Computed values

Formula; Functional; Remark; Static dielectric constant
a-SnO2-Ga2O3-In2O3 (24.6 mol% Ga2O3 and 24.6 mol% In2O3, balance SnO2); r2SCAN meta-GGA; a learned potential made the glass; 14.7